First-principles data

- CGeSi8 (P1): GGA-PBE energy of mixing from GeSi4 and CSi4 in the Cm structure 52.49 meV/atom
- CGe3Si16 (P1): GGA-PBE energy of mixing from GeSi4 and CSi4 in the Cm structure 26.60 meV/atom, hole mass (harmonic mean over directions) 0.216 m_e